{"formula": "LiMn2Ni9", "sg": "#123", "xc": "r2SCAN", "bulk elastic modulus [GPa]": 173}
{"formula": "Ta5Si3N", "sg": "P63/mcm", "xc": "PBEsol", "bulk elastic modulus [GPa]": 241}
{"formula": "Ho3ScO6", "sg": "#206", "xc": "r2SCAN", "bulk elastic modulus [GPa]": 162}
{"formula": "Sr3CuMnO6", "sg": "#15", "xc": "r²SCAN+U", "bulk elastic modulus [GPa]": 112}